Simulation summary

[r2SCAN meta-GGA] Li1 Mg6 O8 Sc1 (No. 123): average atomic basin volume of lithium from Bader analysis = 2.9 Å3, average atomic basin volume of magnesium from Bader analysis = 4.5 Å3, average atomic basin volume of scandium from Bader analysis = 8.0 Å3, average atomic basin volume of oxygen from Bader analysis = 14.1 Å3
[r2SCAN meta-GGA] B1 La1 Si1 (No. 187): volume = 17.4 Å³/atom
[r2SCAN meta-GGA] NbCd3 (Pm-3m) (remark: metallic, and in good metals electrons carry most of the heat): electronic part of the thermal conductivity at 300 K derived from the electrical resistivity via the W–F law = 53 W m⁻¹ K⁻¹, K/G = 1.99, P-wave velocity VP = 4.38 km/s, shear wave velocity = 2.40 km/s, average sound speed v_avg = 2.68 km/s, ΘD = 296 K, glass limit of κ_lat = 0.71 W m⁻¹ K⁻¹
[r2SCAN+rVV10] Ac1 Br8 Pb2 Tl1 (No. 10): electron occupation of the 6d subshell per actinium atom = 1.6, electron occupation of the 5f subshell per actinium atom = 0.4, actinium 5f band centre (filled states only, valence band top at zero) = -1.69 eV, electron occupation of the 4p subshell per bromine atom = 5.4, bromine 4p band centre (filled states only, valence band top at zero) = -1.85 eV
[r2SCAN meta-GGA] soddyite (U2SiO8·2H2O): electron occupation of the 3p subshell per silicon atom = 0.8, silicon 3p band centre (filled states only, valence band top at zero) = -3.96 eV, electron occupation of the 2p subshell per oxygen atom = 4.7, oxygen 2p band centre (filled states only, valence band top at zero) = -2.66 eV
[r2SCAN meta-GGA] Ba2Ga3Si2 (C2/m): volume = 25.7 Å³/atom
[r2SCAN+U] Bi1 Co1 Mg30 O32 (No. 123): n-type DOS effective mass = 0.46 m₀, NC (300 K) = 7.8e+18 cm⁻³, energy difference from the first conduction band to the next with the same spin = 0.56 eV, absolute energy difference between the majority- and minority-spin conduction band edges = 0.02 eV, mdh* = 25 m₀, effective DOS Nv (T = 300 K) = 3.2e+21 cm⁻³
[r2SCAN meta-GGA] CuNb3O8 (P21/c): stiffness coefficient c44 = 57.5 GPa, stiffness coefficient c55 = 52.1 GPa, stiffness coefficient c66 = 66.8 GPa, stiffness coefficient c15 = -8.8 GPa, stiffness coefficient c25 = -8.9 GPa, stiffness coefficient c35 = -5.4 GPa
[r2SCAN meta-GGA] Co1 Hf1 In1 Ir1 (No. 216): formation energy from the elements = -0.57 eV/atom
[r2SCAN+U] Mo1 Np1 O6 Sr2 (No. 14): m(Np) = 1.99 μ_B, m(Mo) = 1.67 μ_B
[r2SCAN+rVV10] Ag1 In2 Sb1 Te2 (No. 36): dE_g/dP = 34.9 meV/GPa, computed change in band gap per unit volumetric strain = -1.39 eV, computed hydrostatic deformation potential of the lowest direct gap (dE/d ln V) = -1.35 eV, incompressibility K = 40.0 GPa
[r2SCAN meta-GGA] alpha-cristobalite-type beryllium fluoride: n-type DOS effective mass = 0.67 m₀, NC (300 K) = 1.4e+19 cm⁻³, E_CB2 − E_CB1 = 3.03 eV, mh = 6.6 m₀, mdh* = 5.7 m₀, effective DOS Nv (T = 300 K) = 3.4e+20 cm⁻³